Q: What does r2SCAN on r2SCAN+rVV10 geometries give for a Si atom (in a molecule with no bond to the surface; bonded to N and 3 C) of intact adsorbed SiMe3(NH2) on α-cristobalite SiO2(101) slab with single (Q3) silanols at a coverage of 4.9 nm⁻² (surface coverage 0.61 nm⁻²)?
A: The ground-state QTAIM charge of Si is 2.85 e, the Bader charge on Si in the core-hole state, including the charge of the hole is 2.07 e and the ΔN_Bader of the adsorbate (core-hole state minus ground state, overestimates charge transfer) is 0.07.